BaPrAlO₄ (barium praseodymium aluminum oxide) [I4mm, #107] | LDA+U+SOC | theoretical electronic band gap 2.5 eV
Sr₂Ca₂As₂Se [I4/mmm, #139], at p = 1 GPa | HSE06 | theoretical electronic band gap 1.1 eV
Mg2Hg3S4Se [I-4m2] | PBEsol | theoretical electronic band gap 0.5 eV
NbSnSi₆C₄Ge₄ [Amm2, #38] | rSCAN | theoretical electronic band gap 0.0 eV